DFT results

At the r²SCAN level, the (100) surface of Ir4Pt5 (I4/mmm) (16.5 Å film) shows a surface energy of 2.27 J/m².
According to SevenNet-l3i5 (machine-learned potential), the (110) surface of Sc3PdO (Cmcm) (6.4 Å film) has a surface energy of 0.79 J/m².
According to r2SCAN0, SrFeRuO6 (P312, #149) has a calculated band gap of 2.83 eV.
At the r²SCAN level, a MgSnO2(1 0 0) slab (Ama2, #40) (film thickness 14.5 Å) shows a calculated smallest direct gap of 2.527 eV.
According to PET-MAD-S 1.6 (machine-learned potential), Sc8TiC6 (P1, #1) (middle pair) has an interaction energy of the pair (negative for attraction) of -0.044 eV.
At the GGA-PBEsol level, Cr_Fe in FePd3 (P63/mmc, #194) (1/6 substitution) shows a lattice constant a of 5.442 Å, a lattice constant c of 4.382 Å, a mean distance from the doped site to its 12 nearest neighbours of 2.709 Å and a change in volume per atom of 0.280 %.
According to GGA-PBEsol, a (001)-oriented slab of TlCO2H (thickness t ≈ 9 Å) has a calculated band gap of 2.91 eV.
According to optB88-vdW, a neutral vanadium-on-Mo antisite (site 1 of 4) in V3Mo5N8 (P2/m, #10) (supercell of 32 atoms) has a density of states within about 0.4 eV of the Fermi level of 0.345 states/eV per atom.
At the GGA-PBEsol level, BeCdZnTe3 (P3m1, #156) shows a mean electron mass of 0.11 electron masses.
At the GGA-PBEsol level, Sr2NiRu3Ge4 (C222, #21) (remark: doubtful: it relaxed to a cell whose proportions differ from the given one's by over 8%) shows a volume of 18.4 Å³ per atom.
At the GGA-PBEsol level, a Pd4Au5(1 0 0) slab (I4/mmm, #139) (film thickness 17.0 Å) shows a work function of 4.98 eV.
According to GGA-PBEsol, CrNi5 (P4/mmm, #123) has a density of states within about 0.2 eV of the Fermi level of 1.506 states/eV per atom, a spin polarisation near the Fermi level of -47.44 %, a shear modulus (Hill average) of 110.2 GPa, a Young's modulus (Hill average) of 286.8 GPa, an elastic constant C11 of 431.4 GPa and an elastic constant C12 of 97.46 GPa.